First-principles data

formula	system	functional	remark	result
polar o-phase of HfO₂ (space group Pca2_1) doped with W at 6.25% of cation sites and charge-balanced by vacancies on 3.12% of cation sites	zero external stress, single Hf₂₉W₂O₆₄ SQS cell, lowest-lying free (unconstrained) switching path found, 32-f.u. cell	r2SCAN+rVV10	-	average volume per cation in the transition-state structure 32.95 Å³; computed VBM–CBM gap (at the transition state) 2.98 eV
t-HfO₂:La (P42/nmc) with 6.25% La on the cation sublattice and 1.56% charge-compensating V_O on the O sublattice	+1% biaxial strain relative to the polar phase's (111) plane, lowest-energy orientation for this phase, one Hf₃₀La₂O₆₃ SQS cell	r2SCAN+rVV10	the tetragonal cell is distorted, and is tetragonal only on average	cell volume normalised by the number of cation sites 33.99 Å³; in-plane film stress, averaged over the two in-plane directions (tensile > 0) 1.6 GPa
polar orthorhombic (Pca21) ZrO₂ with Sc on 6.25% of the cation sites and compensating vacancies on 1.56% of the O sites	(111)-oriented film at -3% biaxial strain, single Zr₃₀Sc₂O₆₃ special quasirandom structure	r2SCAN+rVV10	-	cell volume normalised by the number of cation sites 32.76 Å³; average anion off-centering along the polar direction, relative to the fluorite sites 0.288 angstrom; in-plane film stress, averaged over the two in-plane directions (tensile > 0) -12.5 GPa
wurtzite AlN alloyed with Mg and Hf at 16.7% and 16.7% of the cation sites, respectively	(0001)-oriented film at 0% biaxial strain, single Al₃₂Mg₈Hf₈N₄₈ special quasirandom structure	r2SCAN+rVV10	-	cell volume normalised by the number of cation sites 22.82 Å³; axial ratio c/a 1.555; internal parameter u averaged over the cell 0.3898; in-plane film stress, averaged over the two in-plane directions (tensile > 0) 0.0 GPa